DFT results

1. Ni2SnBi (Pmmn): r2SCAN per-atom electron population of the occupied Ni(3d) states 8.9, occupied Ni 3d band center relative to the Fermi level -1.97 eV, per-atom electron population of the occupied Sn(5s) states 1.5, occupied Sn 5s band center relative to the Fermi level -7.62 eV, per-atom electron population of the occupied Sn(5p) states 2.7, occupied Sn 5p band center relative to the Fermi level -3.40 eV